Computed values

[PBE] zinc-blende GeC (space group F-43m, no. 216), B on the C site, 1 out of 16 (remark: doubtful): total spin moment per cell = 0.314 μ_B, maximum spin magnetic moment on a single atom = 0.013 μ_B
[PBEsol] Ta2O5 (space group Pmmn), (100) surface, 5.8 Å film: ⟨d_NN⟩ = 1.905 Å, slab thickness between the outermost nuclei = 5.203 Å, min. internuclear distance = 1.884 Å
[MACE-MPA-0 (machine-learned potential)] Cu2NiSn (space group Cmcm) (remark: without LO-TO splitting): highest Γ-point phonon frequency = 206 cm-1
[SevenNet-l3i5 (machine-learned potential)] Hf1 O8 Si1 Zr2 (space group I-4, no. 82), neutral O monovacancy (4-fold site), 24-atom simulation cell, with respect to the elemental phases: defect formation energy = 5.76 eV
[PBE] ordered Cd₀.₅Zn₀.₅S₀.₇₅Te₀.₁₂₅Se₀.₁₂₅ (space group Fmm2, no. 42): calculated E_g = 0.81 eV
[PBE+D3(BJ)] (0001) beta-Si₃N₄ surface, 5.8 Å thick: calculated E_g = 2.28 eV [observed: bulk Si3N4 (amorphous): band gap 5.0 eV (stoichiometric)]
[revPBE] Pd-Co-Cu-In compound Pd₂CoCuIn₈ (space group P422, no. 89): E_form = -0.14 eV per atom
[PET-MAD-S 1.6 (machine-learned potential)] ordered In₀.₇₅Al₀.₂₅N (space group Pm, no. 6): V/N = 14.1 Å³/atom
[r2SCAN] As1 Ga3 N2 (space group Cmc2₁, no. 36), neutral As monovacancy, 36-atom simulation cell, with respect to the elemental phases: defect formation energy = 3.50 eV
[MACE-MPA-0 (machine-learned potential)] Pt-Au compound PtAu (space group P4/mmm, no. 123), neutral Au monovacancy, in the platinum-rich limit, using a cell of 32 atoms: defect formation energy = 1.17 eV
[PET-MAD-S 1.6 (machine-learned potential)] (010) Al1 B2 N3 surface (space group Cm, no. 8), 5.3 Å thick: γ_surf = 1.54 J/m2
[SevenNet-l3i5 (machine-learned potential)] ruthenium cobalt silicide RuCoSi₂ (space group P2₁, no. 4), neutral Co monovacancy, 32-atom simulation cell, with respect to the elemental phases: defect formation energy = 0.96 eV